{"formula": "clean Ta(110)", "case": "ordered monolayer of the amine C4H11N (R-NH2 → RNH2*, R = butyl), 1-molecule cell, 4.35 molecules/nm²", "xc": "optB88-vdW on rev-vdW-DF2 geometries", "remark": "not checked against measurements", "reaction energy per molecule (from the uncoated surface and the gas, negative if favourable) [eV]": -1.39}
{"formula": "clean Al(111)", "case": "ordered monolayer of the sulfonic acid C18H38O3S (R-SO3H → RSO3* + ½ H2, R = octadecyl), 1-molecule cell, 4.84 molecules/nm²", "xc": "optB88-vdW on rev-vdW-DF2 geometries", "remark": "not checked against measurements; a thicker slab binds a little more weakly", "reaction energy per molecule (from the uncoated surface and the gas, negative if favourable) [eV]": -4.23}
{"formula": "pristine m-ZrO2(001)", "case": "ordered monolayer of the carboxylic acid C13H26O2 (R-COOH → RCOO* + H*, R = dodecyl, H* on a surface anion), 2-molecule cell, 2.48 molecules/nm²", "xc": "r2SCAN+rVV10 on rev-vdW-DF2 geometries", "remark": "not checked against measurements; the surface may rebuild to a lower form; includes a rearrangement of the surface", "reaction energy per molecule (from the uncoated surface and the gas, negative if favourable) [eV]": -3.51}
{"formula": "bare β-Ga2O3(010)", "case": "ordered monolayer of the thiol C10H5F17S (R-SH → RS* + H*, R = 1H,1H,2H,2H-perfluorodecyl, H* on a surface anion), 1-molecule cell, 1.46 molecules/nm²", "xc": "rev-vdW-DF2", "remark": "not checked against measurements; the uncoated surface has a lower, rebuilt form", "reaction energy per molecule (from the uncoated surface and the gas, negative if favourable) [eV]": -3.50, "reaction energy per area (from the uncoated surface and the gas, negative if favourable) [eV/nm²]": -5.1}
{"formula": "clean Au(111)", "case": "ordered monolayer of the carboxylic acid C7H6O2 (R-COOH → RCOO* + ½ H2, R = phenyl), 2-molecule cell, 4.58 molecules/nm²", "xc": "optB88-vdW on rev-vdW-DF2 geometries", "remark": "not checked against measurements; without the herringbone reconstruction", "reaction energy per molecule (from the uncoated surface and the gas, negative if favourable) [eV]": -0.31}
{"formula": "clean Ag(111)", "case": "ordered monolayer of the sulfonic acid C18H38O3S (R-SO3H → RSO3* + ½ H2, R = octadecyl), 2-molecule cell, 3.97 molecules/nm²", "xc": "optB88-vdW on rev-vdW-DF2 geometries", "remark": "not checked against measurements", "reaction energy per molecule (from the uncoated surface and the gas, negative if favourable) [eV]": -2.94}
{"formula": "bare Co(0001)", "case": "ordered monolayer of the thiol C18H38S (R-SH → RS* + ½ H2, R = octadecyl), 3.81 molecules per nm², 1 per cell", "xc": "optB88-vdW on rev-vdW-DF2 geometries", "remark": "not checked against measurements", "reaction energy per molecule (from the uncoated surface and the gas, negative if favourable) [eV]": -3.70}
{"formula": "bare tetragonal SrTiO3(001), TiO2-ended", "case": "ordered monolayer of the sulfonic acid C8H18O3S (R-SO3H → RSO3* + H*, R = octyl, H* on a surface anion), 3.3 molecules per nm², 1 per cell", "xc": "r2SCAN+rVV10 on rev-vdW-DF2 geometries", "remark": "not checked against measurements", "reaction energy per molecule (from the uncoated surface and the gas, negative if favourable) [eV]": -3.60}
{"formula": "clean hexagonal La2O3(0001) slab", "case": "ordered monolayer of the alcohol C8H18O (R-OH → RO* + H*, R = octyl, H* on a surface anion), 2-molecule cell, 2.99 molecules/nm²", "xc": "r2SCAN+rVV10 on rev-vdW-DF2 geometries", "remark": "not checked against measurements; includes a rearrangement of the surface", "reaction energy per molecule (from the uncoated surface and the gas, negative if favourable) [eV]": -1.86}
{"formula": "adsorbate-free NiAl(110)", "case": "ordered monolayer of the carboxylic acid C19H38O2 (R-COOH → RCOO* + ½ H2, R = octadecyl), 1-molecule cell, 4.33 molecules/nm²", "xc": "rev-vdW-DF2", "remark": "not checked against measurements", "reaction energy per molecule (from the uncoated surface and the gas, negative if favourable) [eV]": -3.00, "reaction energy per area (from the uncoated surface and the gas, negative if favourable) [eV/nm²]": -13.0, "work function of the uncoated surface [eV]": 4.90}
{"formula": "uncovered (10-10) surface of hexagonal wurtzite-type ZnO", "case": "ordered monolayer of the sulfonic acid C4H10O3S (R-SO3H → RSO3* + H*, R = butyl, H* on a surface anion), 2-molecule cell, 2.39 molecules/nm²", "xc": "r2SCAN+rVV10 on rev-vdW-DF2 geometries", "remark": "not checked against measurements", "reaction energy per molecule (from the uncoated surface and the gas, negative if favourable) [eV]": -3.29}
{"formula": "bare rutile TiO2(110)", "case": "ordered monolayer of the carboxylic acid C5H10O2 (R-COOH → RCOO* + H*, R = butyl, H* on a surface anion), 2.61 molecules per nm², 1 per cell", "xc": "optB88-vdW on rev-vdW-DF2 geometries", "remark": "not checked against measurements; sensitive to the slab's thickness", "reaction energy per molecule (from the uncoated surface and the gas, negative if favourable) [eV]": -2.35}
{"formula": "clean Ni(111)", "case": "ordered monolayer of the sulfonic acid C4H10O3S (R-SO3H → RSO3* + ½ H2, R = butyl), 1-molecule cell, 4.81 molecules/nm²", "xc": "rev-vdW-DF2", "remark": "not checked against measurements", "reaction energy per molecule (from the uncoated surface and the gas, negative if favourable) [eV]": -1.34, "reaction energy per area (from the uncoated surface and the gas, negative if favourable) [eV/nm²]": -6.4, "work function of the uncoated surface [eV]": 5.36}
{"formula": "bare GaN(10-10)", "case": "ordered monolayer of the phosphonic acid C8H19O3P (R-PO(OH)2 → RPO3H* + H*, R = octyl, H* on a surface anion), 3.04 molecules per nm², 1 per cell", "xc": "r2SCAN+rVV10 on rev-vdW-DF2 geometries", "remark": "not checked against measurements; protons moved, so the layer isn't quite the equation's product", "reaction energy per molecule (from the uncoated surface and the gas, negative if favourable) [eV]": -6.14}
{"formula": "clean (1-102) facet of α-phase Al2O3", "case": "ordered monolayer of the alcohol C4H10O (R-OH → RO* + H*, R = butyl, H* on a surface anion), 1-molecule cell, 4.11 molecules/nm²", "xc": "r2SCAN+rVV10 on rev-vdW-DF2 geometries", "remark": "not checked against measurements", "reaction energy per molecule (from the uncoated surface and the gas, negative if favourable) [eV]": -2.18}
{"formula": "pristine m-HfO2(001)", "case": "ordered monolayer of the thiol C11H22S (R-SH → RS* + H*, R = undec-10-enyl, H* on a surface anion), 1-molecule cell, 3.79 molecules/nm²", "xc": "BEEF-vdW on rev-vdW-DF2 geometries", "remark": "not checked against measurements; the surface may rebuild to a lower form", "reaction energy per molecule (from the uncoated surface and the gas, negative if favourable) [eV]": -1.43}